According to r²SCAN, Heusler AlPd2Zr (Fm-3m) ((001) in-plane biaxial strain of +1%) has a lowest zone-centre optic mode frequency (negative when imaginary) of 62.71 1/cm.
At the HSE06+D3(BJ) level, TaZrS4 (Cm) shows a lowest zone-centre optic mode frequency (negative when imaginary) of 70.99 1/cm.
According to r²SCAN, ordered Ta0.75Nb0.25AsSe (Pm) has a lowest zone-centre optic mode frequency (negative when imaginary) of 80.18 1/cm.
According to GGA-PBEsol, ordered In0.75Al0.25P (R3m) (constrained to the In3AlAs4 lattice) has a lowest zone-centre optic mode frequency (negative when imaginary) of 47.42 1/cm.
At the r²SCAN level, Ca6GeO8 (Fm-3m) shows a lowest zone-centre optic mode frequency (negative when imaginary) of 137.7 1/cm, a Tr(κ_L)/3 at 300 K of 9.848 W/(m·K) and a Tr(κ_L)/3 at 300 K with zero isotopic mass variance of 9.960 W/(m·K).
At the PET-OMat-S (machine-learned potential) level, BaIr2Cu (R3m) (-3.6% biaxial strain in the (0001) plane, other dimensions held) shows a lowest zone-centre optic mode frequency (negative when imaginary) of 63.62 1/cm.
According to r²SCAN, TcNaRb2O4 (I-4) has a lowest zone-centre optic mode frequency (negative when imaginary) of 65.47 1/cm.
At the SevenNet-0 (machine-learned potential) level, ordered YAl0.75Ga0.25O3 (P-1) shows a lowest zone-centre optic mode frequency (negative when imaginary) of 108.6 1/cm.
According to r2SCAN+D3(BJ)-ATM, Ta2Mg4O9 (P6_3/m) has a lowest zone-centre optic mode frequency (negative when imaginary) of -151.2 1/cm, an average ε_∞ of 3.503, an orientationally averaged refractive index in the long-wavelength limit of 1.872 and a birefringence Δn (n_e − n_o) of -0.117.
According to PET-OMat-S+D3(BJ) (machine-learned potential), CdRuSrH6 (R3m) has a lowest zone-centre optic mode frequency (negative when imaginary) of 125.6 1/cm.
According to HSE, ordered Cd0.6Zn0.4Se0.4Te0.6 (R3m) has a lowest zone-centre optic mode frequency (negative when imaginary) of 25.10 1/cm.
According to SevenNet-0 (machine-learned potential), MnVK2F6 (Fm-3m) has a lowest zone-centre optic mode frequency (negative when imaginary) of -43.83 1/cm.
According to SevenNet-0 (machine-learned potential), CoSnSi (P21/m) has a lowest zone-centre optic mode frequency (negative when imaginary) of 69.31 1/cm.
At the GGA-PBEsol level, Tl2SnSTe2 (P3m1) shows a lowest zone-centre optic mode frequency (negative when imaginary) of 41.42 1/cm.
According to GGA-PBEsol, Be4ZnS5 (R3m) has a lowest zone-centre optic mode frequency (negative when imaginary) of 71.59 1/cm, an average ε_∞ of 5.524, an orientationally averaged refractive index in the long-wavelength limit of 2.350 and a birefringence Δn (n_e − n_o) of 0.021.
At the r²SCAN level, NbScSr2O6 (C2/m) shows a lowest zone-centre optic mode frequency (negative when imaginary) of 62.90 1/cm, an average ε_∞ of 4.510 and an orientationally averaged refractive index in the long-wavelength limit of 2.124.